DFT results

- wurtzite ZnO (space group P63mc), Ca on Zn's site, neutral: DFT-PBEsol on-site IFC of Ca (softest axis) 10.4 eV/Å², intermediate principal on-site spring constant k<sub>mid</sub> of calcium 12.6 eV/Å², Ca self-force constant along the stiffest principal axis 12.6 eV/Å²